DFT results

crystal & space group & system & functional & remark & result & lab value \\
\hline
NiLi$_2$Mn$_2$O$_6$ & R3 & - & B1WC & - & calculated band gap 2.91 eV & - \\
Na3NO3Se & R3c & - & MACE-MPA-0 (machine-learned potential) & - & lowest optical phonon at the zone centre (negative if imaginary) 19.31 cm⁻¹ & - \\
NbWTi2O8 & C222 & - & LAK & - & density of states within about 0.4 eV of the Fermi level 0.445 states/eV per atom & - \\
Hf$_2$Mn$_2$N & Cmmm & - & PBEsol & - & bulk modulus 172 GPa & - \\
MnH2 & I4/mmm & - & rVV10 & not the ground state & density of states within about 0.4 eV of the Fermi level 0.654 states/eV per atom; largest spin moment on one atom 2.121 μB; magnetocrystalline anisotropy (positive for an easy axis) -0.203 meV/atom; magnetocrystalline anisotropy per volume (positive for an easy axis) -5.290 MJ/m³; orbital moment of the most magnetic element 0.020 μB & - \\
Cr$_2$Se$_2$ClI & Pmm2 & +2% biaxial strain in the (001) plane & r2SCAN+rVV10 & - & longest distance from I to its first shell of neighbours 2.696 Å; strain normal to the (001) plane -2.035 % & - \\
RhPt$_2$AlGa & Cmmm & +1.2% biaxial strain in the (100) plane & r2SCAN & - & longest distance from Al to its first shell of neighbours 2.596 Å; strain normal to the (100) plane -1.100 % & - \\
CdGa$_3$ & Cmmm & +1% uniaxial strain along [010] & PBEsol & doubtful: it relaxed to a cell whose proportions differ from the given one's by over 8% & volume 18.8 Å³ per atom & - \\
Ba$_6$Tc$_2$N$_6$O & R-3 & - & r2SCAN & - & density of states within about 0.4 eV of the Fermi level 0.593 states/eV per atom; shear modulus (Hill average) 26.51 GPa; Young's modulus (Hill average) 68.10 GPa; elastic constant C11 108.0 GPa; elastic constant C12 38.51 GPa; elastic constant C13 29.99 GPa & - \\
YTeF & P63/mmc & +2.4% uniaxial strain along [11-20] & PBEsol & - & volume 24.1 Å³ per atom & - \\
Sc$_3$GaAl$_2$N$_6$ & Cm & +1.6% uniaxial strain along [001], other dimensions held & r2SCAN & - & hole mass (harmonic mean over directions) 0.634 m_e; energy relative to the unstrained cell 2.897 meV/atom; uniaxial stress, positive in tension 5.045 GPa & - \\
C$_8$H$_7$BrO$_2$ & P-1 & - & r2SCAN+D3(BJ) & doubtful & mean electron mass 6.17 electron masses & - \\
PdPtGe & P6$_3$mc & - & MACE-MPA-0 (machine-learned potential) & - & bulk modulus 152 GPa & - \\
MgMn$_2$HgSTe$_3$ & Pm & - & PBEsol+SOC & not the ground state & density of states within about 0.2 eV of the Fermi level 0.098 states/eV per atom; largest spin moment on one atom 4.270 μB; largest orbital moment on one atom, in size 0.025 μB & - \\
SrCu2O3 & Pmmn & +1.6% biaxial strain in the (010) plane & v2-sregTM & - & calculated band gap 0.00 eV & - \\
BaFCl & P4/nmm & - & PBEsol & - & lowest optical phonon at the zone centre (negative if imaginary) 80.78 cm⁻¹; mean electronic relative permittivity 3.072; long-wavelength refractive index (mean over directions) 1.753; birefringence (extraordinary less ordinary index) -0.013 & refractive index 1.64 (tetragonal, at 589 nm, single index listed) \\
PdNiInSn & P4mm & -3.6% uniaxial strain along [001] & LDA & - & density of states within about 0.2 eV of the Fermi level 0.381 states/eV per atom; mean Fermi velocity 6.677 10⁵ m/s & - \\
YbFe$_2$Ge$_2$ & I4/mmm & spins ferromagnetic & HSE06 & - & net moment 1.23 μB per atom & - \\
AgCuZnGeTe$_4$ & I-4 & - & PET-OMAD-S (machine-learned potential) & - & energy of formation -0.11 eV per atom & - \\
NbWGe & P4/nmm & on the lattice of ZrWGe & PBEsol & - & density of states within about 0.2 eV of the Fermi level 0.694 states/eV per atom & - \\
HfIrSn & Pnma & - & LDA & - & density of states within about 0.4 eV of the Fermi level 0.475 states/eV per atom & - \\
InAl$_5$As$_3$Sb$_3$ & P3m1 & - & HSE06 & - & calculated smallest direct gap 1.041 eV; hole mass (harmonic mean over directions) 0.240 m_e & - \\
Gd2C & R-3m & -3% uniaxial strain along [0001] & PBEsol & - & volume 22.2 Å³ per atom & - \\
ferrous bromide & C2/m & - & rVV10 & not the ground state & bulk modulus 26 GPa & FeBr2 (P-3m1): bulk modulus 21.7 GPa \\
LiScRhPt & F-43m & - & HSE06 & - & energy of formation -0.96 eV per atom & - \\
Cd$_2$GeSe$_4$ & I-42m & - & HSE06 & - & calculated smallest direct gap 2.378 eV & - \\
SrPdBi$_2$O$_6$ & R3 & - & PBEsol & doubtful & mean electronic relative permittivity 8.079; long-wavelength refractive index (mean over directions) 2.842 & - \\
sodium cyanide & Cc & at 0.5 GPa & PET-OMAD-S (machine-learned potential) & - & volume 15.8 Å³ per atom & - \\
Sr$_2$ScTaO$_6$ & P4/mmm & - & SevenNet-0 (machine-learned potential) & - & volume 13.7 Å³ per atom & - \\
LaInS3 & Cmc21 & - & r2SCAN+D3(BJ) & - & calculated smallest direct gap 2.101 eV & - \\
Ga2BPAs2 & Imm2 & +3% biaxial strain in the (001) plane, other dimensions held & HSE06 & - & mean distance to the nearest neighbour 2.222 Å; shortest distance from B to its first shell of neighbours 2.114 Å; longest distance from B to its first shell of neighbours 2.185 Å & - \\
TaCu$_2$ & Fd-3m & +1.6% biaxial strain in the (110) plane & ADP (force field) & - & volume 14.5 Å³ per atom & - \\